Calculated properties

DFT (PBEsol) run on MgZnSe2 (magnesium zinc selenide) (space group P3m1), neutral H_i center, relative to the pure elements, supercell of 36 atoms finished: formation energy = 1.87 eV